DFT results

dolomite-type MgCdC2O6 (space group R-3) (+3.6% shear, axes [1-100] and [0001]) was studied in PBE, where its static dielectric constant κ equals 8.4.
Heusler MgNi2Sn was studied in LAK, where its near-Fermi-level density of states (DOS, window half-width ≈ 0.2 eV) equals 0.513 states/eV per atom and its average Fermi velocity equals 6.348 10⁵ m/s.